Calculated properties

vdW-DF-cx run on IrPtAg₂Al₄ (P4mm) (remark: doubtful: it includes the strain energy of another functional's geometry) finished: formation energy from the elements = -0.45 eV/atom
PET-OMat-S (machine-learned potential) run on LaLuN₂ (P4/mmm) finished: formation energy from the elements = -1.49 eV/atom
HSE06 run on Cu₂Ag₃Sn (Cmmm) finished: formation energy from the elements = 0.06 eV/atom
TM run on TiZnCu (P6/mmm) (remark: doubtful: it includes the strain energy of another functional's geometry) finished: formation energy from the elements = -0.15 eV/atom
HSE06 run on La₆LuGaO (F4̄3m) (remark: doubtful: it includes the strain energy of another functional's geometry) finished: formation energy from the elements = -0.69 eV/atom
r2SCAN-L run on Mg₃HgS₄ (P4̄3m) finished: formation energy from the elements = -1.24 eV/atom
WC run on LaLuGeN2O2 (P3m1) (remark: doubtful: it includes the strain energy of another functional's geometry) finished: formation energy from the elements = -1.70 eV/atom
PET-OMat-S (machine-learned potential) run on MoRu₄Co₃ (Cmm2) finished: formation energy from the elements = 0.08 eV/atom
optB88-vdW run on SrRuAs (P4/nmm) finished: formation energy from the elements = -0.61 eV/atom
rVV10 run on Ti₂NbMoSe₈ (Cm) finished: formation energy from the elements = -0.78 eV/atom
PBEsol run on Zn₃SnS₄ (Pm3̄m) finished: formation energy from the elements = -0.46 eV/atom
PET-OMat-S (machine-learned potential) run on Ta₂Re₂Se₅Te₃ (P3m1) (remark: doubtful: it includes the strain energy of another functional's geometry) finished: formation energy from the elements = -0.32 eV/atom
mBEEF run on Pb₄SnSe₃Te₂ (R3m) (remark: doubtful: it includes the strain energy of another functional's geometry) finished: formation energy from the elements = -0.43 eV/atom
LDA run on W₄CoRhAl₆ (P3̄m1) (remark: doubtful: it includes the strain energy of another functional's geometry) finished: formation energy from the elements = -0.30 eV/atom
r2SCAN run on SnPd₃Te₂Se₆ (P1) finished: formation energy from the elements = -0.33 eV/atom
r2SCAN run on YCu₄Ga (Cmmm) finished: formation energy from the elements = -0.33 eV/atom
mBEEF run on ScFeC₂ (P4/nmm) (remark: doubtful) finished: formation energy from the elements = -0.29 eV/atom
PET-OMat-S (machine-learned potential) run on In₂AlSb₂As (P3m1) finished: formation energy from the elements = -0.16 eV/atom
PBEsol run on In₅GaAl₂Sb₈ (Cm) finished: formation energy from the elements = 0.01 eV/atom
PET-OMat-S (machine-learned potential) run on CaYSe₂ (Fd3̄m) finished: formation energy from the elements = -1.88 eV/atom
PBEsol run on MgHgZn₂Se₂S₂ (Cm) finished: formation energy from the elements = -0.73 eV/atom
r2SCAN run on Na₄Au₂I₅Cl (C2/m) finished: formation energy from the elements = -1.07 eV/atom
PET-OMat-S (machine-learned potential) run on La₃Pt₇Pd₂ (R3̄m) finished: formation energy from the elements = -0.95 eV/atom
PBEsol run on La₄SbP₂S (P2/m) finished: formation energy from the elements = -1.65 eV/atom